Calculated properties

Q: What does r2SCAN on r2SCAN+rVV10 geometries give for a C atom (in C4H12N2Sb; bonded to 3 H and N; one of 4 alike) of the adsorbed product of the step O-H* + Sb(NMe2)3 → O-Sb(NMe2)2* + HNMe2 on α-Al₂O₃ (0001) (hydroxylated, bridging OH: 15.3 nm⁻²) (at a coverage of 0.73/nm²) (remark: the product may have lower forms; less sure, as electrons probably drifted into a level that the hole pulls down)?
A: The Bader charge of C (with the core hole, counting its charge) is -0.74 e and the adsorbate's gain of Bader electrons with the core hole (which overstates the charge transfer) is 0.12.